crystal; space group; case; theory; remark; result
Cu; Fm-3m; substitutional Ru-Ti pair (both on Cu sites), 108-site supercell, 2.34 Å apart, on lattice sites 2.53 Å apart, sharing 4 host neighbours; r2SCAN; -; "magnetic moment on the Ru atom 0.00 Bohr magnetons; magnetic moment on the Ti atom 0.00 Bohr magnetons"
bare (111)-oriented iridium surface; -; ordered monolayer of the phosphonic acid C12H27O3P (R-PO(OH)2 → RPO3* + H2, R = dodecyl), 5.24 molecules per nm², 1 per cell; rev-vdW-DF2; not checked against measurements; Φ_bare 5.79 eV
one additional N atom incorporated in an amorphous Ti35Si22N43 matrix; -; mean over cells, no tunneling; RPBE + harmonic transition-state theory on rescaled r²SCAN geometries and vibrations; "not checked against measurements; a most stable site has a host atom moved to another place, and a lower one may have been missed; exchange with the host's own atoms wasn't searched, and may be easier; for H in metallic glasses such barriers are mostly above the measured ones; a learned potential made the glass; may be off by several orders of magnitude"; "log10 of the diffusion coefficient in m²/s at 25 °C -44.3; log10 of the diffusion coefficient in m²/s at 100 °C -36.7; log10 of the diffusion coefficient in m²/s at 400 °C -23.2"
the reaction Rh(CH2CHCH2)(CO)2* → Rh(CO)2* + CH2CHCH2* on Si-terminated MnP-type RhSi(011) (axes b < a < c) precovered with 7.6 Cl per nm²; -; 1.58 nm² cell; harmonic transition-state theory on r²SCAN+rVV10//rev-vdW-DF2; "the same calculation in rev-vdW-DF2 missed its lab check on clean surfaces' barriers; the barrier may be too high, as the path starts above the reactants' lowest state; the layer rearranges into a higher form than its reference, and a lower one may exist; may be too fast, as any rise to the separated fragments isn't counted"; log10 of the unblocked reaction probability per gas-surface encounter at 300 °C (no blocking by the layer) -0.9
wurtzite AlN; P6_3mc; zirconium incorporated on the aluminum sublattice paired with titanium incorporated on the aluminum sublattice, in its lowest form at each charge; r2SCAN; "the spin is unsure; not checked against measurements"; "lowest of the three principal elastic dipole components, charge -1, Fermi level pinned to the VBM (positive = lattice dilation) 1.9 eV; middle of the three eigenvalues of the elastic dipole P, charge state q = -1, Fermi level pinned at the VBM, P > 0 for expansion 27.5 eV; largest principal value of the elastic dipole tensor in charge state -1 with the Fermi level at the VBM (positive for lattice expansion) 29.8 eV"
ligand redistribution SiH2Br2(g) + BH3(g) → SiH3Br(g) + BH2Br(g); -; -; PW6B95-D3(BJ)//ωB97X-D3(BJ); not checked against measurements; ΔH‡(298 K) relative to separated reactants on the singlet surface 24.4 kJ/mol
amorphous In-Zn mixed oxide with a molar In-to-Zn ratio of 1:1; -; Zn atom (bonded to 4 O at 1.95 to 2.05 Å), defect-free, quenched sample 7; r²SCAN with semicore states; "such values missed their lab check; a learned potential made the glass; the sign means little, as η is near 1"; C_Q (e²qQ/h) of ⁶⁷Zn 17.0 MHz
amorphous phase of In-Ga-Zn-O with 2:3:1 cation stoichiometry; -; "Ga atom (bonded to 4 O; 3.96 Å from the defect) at interstitial H (charge -1; as H on metal; nearest metals Zn at 1.6 Å, Ga at 1.7 Å, Ga at 3.2 Å, Ga at 3.5 Å and Zn at 3.6 Å)"; r2SCAN; "such values missed their lab check; a learned potential made the glass; usually not the lowest form at this charge"; "⁷¹Ga quadrupole coupling constant (C_Q) -16.0 MHz; η (EFG) 0.69"
B-site-doped BAs (F-43m) with 5.7×10²⁰ Si atoms per cm³ (1.56% of that sublattice); -; periodic array of neutral dopants, at the undoped r2SCAN lattice, no spin-orbit coupling; TASK on r²SCAN geometries; the same calculation in HSE06 missed its lab check; computed ΔE_g on doping (host-like band edges) -0.049 eV
m-ZrO2; -; carbon interstitial, net spin 0 μB at charge +2 and 1 μB at charge +1; r2SCAN; "one charge is never the lowest (negative U); the host also self-traps holes; such energies were too low in their lab check"; "vertical emission energy for radiative hole capture at charge state +1 1.33 eV; vertical optical ionization energy, hole to the valence band, initial charge state +2 3.94 eV"
formation of CH3C(CH3)OH* and H* from CH3CH(CH3)OH* on the Rh(111) slab with Cp preadsorbed at a surface density of 1.9 nm⁻²; -; 1.57 nm² cell; r²SCAN+rVV10//rev-vdW-DF2; "the same calculation in rev-vdW-DF2 missed its lab check on clean surfaces' barriers; any barrier to entering the layer is left out; the slab's lower magnetic state isn't used"; E_a,app (from the gas-phase reactant) -0.06 eV
product complex of the gas-phase protolysis Ru(MeCp)2 + CH3OH → Ru(CH3O)(MeCp) + MeCpH; -; "singlet; MeCpH: 1-methylcyclopentadiene"; ωB97X-D3(BJ); -; "H-C bond distance (bond that forms during the reaction) 1.10 angstrom; Mayer bond order of the H–C bond formed in the reaction 0.93"
Tl-doped Si3Ge (P-4m2, 3.12% of Ge sites substituted, 3.8×10²⁰ cm⁻³); -; ordered alloy, periodic array of neutral dopants, at the undoped r2SCAN lattice, no spin-orbit coupling; TASK on r²SCAN geometries; not checked against measurements; "ratio of doped to pristine band group velocity at the Fermi level, with supercell folding corrected for 0.91; unfolded-band spectral weight at k_F 71 %; relative Tl weight in the band's Fermi-surface states 8.8 %; band weight on replaced host atom (undoped, at FS) 1.1 %"
amorphous In-Zn mixed oxide with a molar In-to-Zn ratio of 1:3; -; "O atom (bonded to 1 In and 3 Zn; 2.69 Å from the defect) at interstitial H (charge -1; as H on metal; nearest metals Zn at 1.6 Å, Zn at 1.7 Å, Zn at 2.0 Å, Zn at 2.6 Å and Zn at 3.4 Å)"; r2SCAN; "such values missed their lab check; a learned potential made the glass; usually not the lowest form at this charge"; "C_Q(¹⁷O) -2.18 MHz; η (EFG) 0.58"
o-HfO2; Pca2_1; missing oxygen atom paired with titanium incorporated on the hafnium sublattice, charge -1, spin 1/2, on the O site with 4 Hf at a mean 2.18 Å, about C1 symmetry, nucleus: Ti with 6 O at 1.99 to 2.56 Å, part of the defect and with the most spin; HSE06; "transition-metal guests' couplings missed their lab check; much of the isotropic part may be the PAW potential's error; the electron may be partly the host's own; the orbital term is left out, and may be large"; "principal value of A(⁴⁷Ti) with the smallest magnitude 15.7 MHz; ⁴⁷Ti principal hyperfine coupling constant (intermediate in magnitude) 29.2 MHz; ⁴⁷Ti principal hyperfine coupling constant (largest in magnitude) 69.9 MHz; core contribution to A_iso(⁴⁷Ti) 58.9 MHz"
anatase TiO2(001) hydroxylated to 4.7 terminal OH groups/nm²; -; "Cl atom (bonded to Si, and to Ti of the surface; one of 2 alike) of intact adsorbed SiCl4, coverage 0.78 per nm²"; r²SCAN on r²SCAN+rVV10 geometries; the real surface's full reconstruction is left out; "ground-state QTAIM charge of Cl -0.69 e; Bader charge on Cl in the core-hole state, including the charge of the hole 0.01 e; number of electrons gained by the adsorbate on core-hole formation from Bader analysis, which overestimates the charge transfer 0.21"
amorphous Ga-Zn mixed oxide with a molar Ga-to-Zn ratio of 1:1; -; "O atom (bonded to 2 Ga and 1 Zn; 2.49 Å from the defect) at interstitial H (charge -1; as H on metal; nearest metals Zn at 1.6 Å, Ga at 2.1 Å, Ga at 2.4 Å, Zn at 3.0 Å and Zn at 3.1 Å)"; LAK on r²SCAN geometries; "such values missed their lab check; a learned potential made the glass; usually not the lowest form at this charge"; C_Q(¹⁷O) 4.59 MHz
the reactant complex of the gas-phase protolysis AlF3 + (CH3)3CNH2 → Al((CH3)3CNH)F2 + HF; -; singlet; PW6B95-D3(BJ)//ωB97X-D3(BJ); not checked against measurements; enthalpy relative to the separated reactants at 298 K -187.0 kJ/mol
freestanding (112)-oriented tetragonal Hf0.5Zr0.5O2 (P42/nmc) thin film with a thickness of 8 cation layers; -; indexed on a 3.6 × 3.6 × 5.2 Å cell, Hf and Zr in alternate planes, with 1 × (O replaced by 2 Cl) on each face per 37 Å² cell; r²SCAN+rVV10; "not checked against measurements; it may have no barrier to the lower form; only metastable"; percent change in the distance between cation planes 7 and 8 with respect to the bulk (counting from the side with the higher vacuum level) -10.1 %
gas-phase ion-pair formation e⁻ + CoH(cod) → CoH⁻ + cod⁺ + e⁻; -; cod: 1,5-cyclooctadiene; r²SCAN-D4//ωB97X-D3(BJ); "not checked against measurements; a ground state's spin is unsure"; thermochemical threshold at 0 K 9.56 eV
Y/F co-substituted polar orthorhombic Hf0.5Zr0.5O2, Y at 3.12% of the cation sublattice and F at 1.56% of the anion sublattice; -; stress-free, one quasi-random Zr16Hf15YO63F cell, uniform polarization reversal with the polar and spacer layers swapping roles; PBEsol; "the same calculation in r2SCAN+rVV10 missed its lab check; another path to the same state is lower; real films switch at far lower fields"; "intrinsic coercive field for forward switching, from the steepest slope of the energy path 16.3 MV/cm; backward-switching intrinsic E_c, from the steepest gradient of the energy–polarization path 14.2 MV/cm"
BAs; F-43m; O on As's site at the B core of the 90° Shockley partial, Burgers vector 1/6⟨112⟩, line along ⟨110⟩, glide plane (111), core structure: glide set, with the double-period reconstruction, one defect per 13.5 Å of line; r2SCAN; "this method missed its lab check in Si; the clean dislocation would itself be charged; includes the potential of a charged line, which depends on the cell"; binding energy to the dislocation (positive = attractive) for a mid-gap Fermi level, charge state +1 at the core and 0 in the bulk 1.88 eV
low-cristobalite SiO2(101) carrying 4.9 single (Q³) SiOH groups per 100 Å²; -; "reaction Ge-O-H* + SiCl4 → Ge-O-SiCl3* + HCl (next cycle's ligand exchange; following O-H* + GeCl4 → O-GeCl3* + HCl and then O-GeCl3* + H2O → O-GeCl2(OH)* + HCl and then O-GeCl2(OH)* + H2O → O-GeCl(OH)2* + HCl and then O-GeCl(OH)2* + H2O → O-Ge(OH)3* + HCl; the grafted Ge is bonded to one O of the surface), 1.63 nm² cell"; rev-vdW-DF2//r²SCAN+rVV10; not checked against measurements; "reactant adsorption energy (negative if bound) -0.42 eV; reaction energy with reactants and products at infinite separation -0.36 eV; reaction energy from separated reactants to separated products at the most favorable site found -0.48 eV; E(adsorbed products before desorption) − E(separated reactants) -0.65 eV; desorption energy E_des of the gaseous product 0.28 eV"
polar orthorhombic (Pca21) HfO2 with Ca on 6.25% of the cation sites and compensating vacancies on 3.12% of the O sites; -; clamped to the polar phase's (001) plane at +2% biaxial strain, in its own lowest orientation, one quasi-random Hf30Ca2O62 cell; LDA; not checked against measurements; energy relative to the polar o-phase (Pca2_1) film -18.2 meV per formula unit